DFT results

reaction TiCp2* → Ti(cyclo[CCHCHCHCH])(Cp)* + H* on Si-terminated C54-TiSi2(111); harmonic transition-state theory on RPBE//rev-vdW-DF2; log10 k$_{f}$(200 °C) in s⁻¹ 2.3; log10 k$_{f}$(300 °C) in s⁻¹ 4.0; log10 k$_{f}$(400 °C) in s⁻¹ 5.1; log10 k$_{b}$ (s⁻¹ per site, unit coverages) at 300 °C 4.4
non-crystalline In–Ga–Zn oxide with [In]:[Ga]:[Zn] = 3:1:1, H atom (neighbours Ga at 1.66 Å (which has 4 O), In at 2.03 Å (4 O), In at 2.37 Å (5 O); nearest O at 2.18 and 2.44 Å) at an O vacancy holding one H (charge -1; as H on metal; the missing O was bonded to 3 In and 1 Ga; nearest metals Ga at 1.4 Å, In at 2.0 Å, In at 2.5 Å, In at 3.6 Å and Ga at 3.9 Å); HSE06 on r²SCAN geometries (remark: such values missed their lab check, which had only other elements; a learned potential made the glass; metals trap two of the electrons, and in HSE06 such forms are almost never as stable as charge +1); nuclear quadrupole coupling constant C_Q of ²H 0.044 MHz; EFG asymmetry parameter η 0.47